Within r2SCAN, Mo1 S2 Se6 Ti2 W1 (Pmm2, #25) (-1% biaxial strain in the (010) plane) is found to have a DOS within ~0.4 eV of EF of 0.477 states/eV per atom.

Within r2SCAN+D3(BJ)-ATM+SOC, Sn1 Zr2 (P4/nmm, #129) is found to have a DOS within ~0.4 eV of EF of 0.763 states/eV per atom.